DFT results

Compound  Space group  Functional  Theoretical bandgap energy [eV]  experimental value
TaNb2W3C3  P3m1  rSCAN  0.00  -
monoclinic nickel(II) niobate (NiNb₂O₆)  C2/m, #12  WC  0.73  NiNb2O6 (columbite-type orthorhombic, Pbcn): band gap 2.2 eV
tetragonal La₂Rh₂AlSi (lanthanum rhodium aluminum silicide)  P4mm, #99  AM05  0.00  -
SrRuIrAs2  I-4m2  OFR2  0.00  -